Computed values

We ran r2SCAN on Pt migration by the vacancy mechanism in ZrC (Fm-3m) (on C's site, paired with a vacancy of C) and found that its magnetic moment of Pt in the lowest-energy state is 0 μ_B, its ground-state relaxation volume is 17.6 Å³ and its closest Pt-Zr contact in the lowest-energy structure is 2.52 Å.